A pair made of a substitutional beryllium impurity at the aluminum site and a substitutional tellurium impurity at the arsenic site (Be_{Al}–Te_{As}) in aluminum arsenide (in its lowest form at each charge) was studied in DD-r2SCAN (remark: not checked against measurements), where its relaxation volume (charge 0) equals -0.1 Å³, its slope of the formation energy with tensile biaxial strain in the (001) plane (charge 0) equals 0 meV/%, its slope of the formation energy with tensile strain under uniaxial stress along [110] (charge 0, minimum over orientations) equals -2 meV/% and its slope of the formation energy with tensile strain under uniaxial stress along [110] (charge 0, maximum over orientations) equals 2 meV/%. Within RPBE//rev-vdW-DF2, the reaction CuCl* + Si(CH3)3* → Cu* + SiCl(CH3)3* on Cu(111) (remark: the path's real top is probably higher; only an estimate, as no saddle converged) is found to have an activation barrier from the separately adsorbed reactants of 1.98 eV. Within B3LYP-D4/C-PCM, the aqueous-phase hydrolysis of the In-O linkage by H3O⁺ in the In(OH)2(H2O)-OIn(OH)2(H2O) cluster representing In2O3 (3 further explicit waters, etchant at 1 mol/L, hydrolysis) (remark: this method missed its lab check; the metal has fewer neighbors than in many solids, so may react far more easily than its film; the metal may hold too few waters; ωB97M-V's barriers on metals are below measured ones; forms with a further bridge, which can be much lower, were left out) is found to have a Gibbs energy rise at 25 °C (between the two points that set ωB97M-V's barrier) of 49.1 kJ/mol. Within HSE06 on r2SCAN+rVV10 geometries, perovskite BaZrO3 with 2 Na for Ba and 1 O vacancy in 8 formula units (lowest arrangement found, stress-free, space group Pmm2) (remark: not checked against measurements) is found to have a computed band gap of 4.02 eV. Within transition-state theory with Eckart tunneling on ωB97M-V//ωB97X-D3(BJ), the vapor-phase conversion of Ru(CH2CHCHCH2)(CO)2 into RuH(CH2CHCHCH2)(OH)(CO)2 via H2O oxidative addition (remark: this method missed its lab check on rates; part of the path wasn't followed, so the barrier may be higher; may be far slower at low pressure) is found to have a log10 of the reaction probability per collision (100 °C, high-pressure limit) of -18.0, a log10 of the reaction probability per collision (200 °C, high-pressure limit) of -15.2, a log10 of the reaction probability per collision (300 °C, high-pressure limit) of -13.4 and a log10 of the reaction probability per collision (400 °C, high-pressure limit) of -12.0. the transition state of the gas-phase ligand exchange Mo(CH2CHCH2)Cp(CO)2 + AlH(CH3)2 → MoHCp(CO)2 + Al(CH2CHCH2)(CH3)2 (singlet path, step 2 of 2) was studied in ωB97X-D3(BJ), where its magnitude of the imaginary frequency equals 145 cm-1, its Mo-Al distance (additional bond between the two reactants) equals 2.85 Å, its Mo-Al Mayer bond order (additional bond between the two reactants) equals 0.25 and its total Hirshfeld charge on the first reactant's atoms equals 0.12 e. Within r2SCAN, Ti diffusion along the Σ3 (110) twist grain boundary in bcc Mo (remark: this method missed its lab check) is found to have a segregation energy from its most stable site in bulk Mo (negative if bound) of 0.15 eV. The band of the Si-N stretch of NH2 bonded to Ru and Si (mixed with the motion of the slab's own bonds; one mode per cell) at the reacting site after the step Ru(dmbd)(CO)3 → Ru(dmbd)(CO)2* + CO (dmbd = 2,3-dimethylbutadiene) on β-Si3N4(0001) surface terminated with 6.0 NH2 and 6.0 NH per nm² (1.5 nm² cell) was studied in PBEsol (remark: not checked against measurements; the product may have lower forms), where its infrared intensity (per cell, field normal to the surface) equals 34 km/mol. the aqueous cleavage of the Si-Si bond of SiH(OSiH3)2-SiH3 (a cluster model of silicon's native oxide) by F⁻ with NH4⁺ (3 further explicit waters, etchant at 1 mol/L, its parts already together, associative path) was studied in PBE0-D3(BJ)/SMD//B3LYP-D4 (remark: this method missed its lab check; the change with temperature is unreliable; B3LYP-D4 and ωB97M-V disagree, so the saddle may be misplaced), where its log10 of the Eyring rate per bond in s⁻¹ (80 °C, 1 mol/L of preassociated etchant) equals 2.1. gaseous SbMe2(NHtBu) (name: (tert-butylamido)dimethylantimony) was studied in binary-encounter-Bethe (BEB) theory on G0W0 levels//ωB97X-D3(BJ) (remark: not checked against measurements), where its total electron-impact ionization cross section at 10 eV equals 0.560 Å², its total electron-impact ionization cross section at 12 eV equals 1.59 Å², its total electron-impact ionization cross section at 15 eV equals 4.35 Å², its total electron-impact ionization cross section at 20 eV equals 10.4 Å², its total electron-impact ionization cross section at 30 eV equals 18.8 Å² and its total electron-impact ionization cross section at 50 eV equals 25.1 Å². Within DD-r2SCAN, a pair made of a substitutional hafnium impurity at the yttrium site and a substitutional nitrogen impurity at the oxygen site (Hf_{Y}–N_{O}) in cubic yttrium oxide (Ia-3) (in its lowest form at each charge) (remark: not checked against measurements) is found to have a relaxation volume (charge 0) of -5.7 Å³, a slope of the formation energy with tensile biaxial strain in the (001) plane (charge 0, minimum over orientations) of 43 meV/%, a slope of the formation energy with tensile biaxial strain in the (001) plane (charge 0, maximum over orientations) of 63 meV/%, a slope of the formation energy with tensile strain under uniaxial stress along [110] (charge 0, minimum over orientations) of -6 meV/% and a slope of the formation energy with tensile strain under uniaxial stress along [110] (charge 0, maximum over orientations) of 41 meV/%. the AcBbA BcCaB to AcBbA CaAbC sliding transition in a bilayer of α-In2Se3-type In2S3 with the fourfold sides facing (at -4% biaxial strain, sites lettered from the bottom, anions in capitals) was studied in r2SCAN+rVV10 (remark: not checked against measurements; a layer's own planes slip at some shifts, so it may keep its form only by symmetry; a change to the β form may be easier than sliding), where its sliding barrier equals 15.07 meV per unit cell and its sliding barrier per area equals 1.262 meV/Å².